B4C2SeS (space group No. 82) by AM05 (remark: doubtful: it includes the strain energy of another functional's geometry) -> ΔH_mix relative to B2CS (I-42d) and B2CSe (I-42d) 13.42 meV atom⁻¹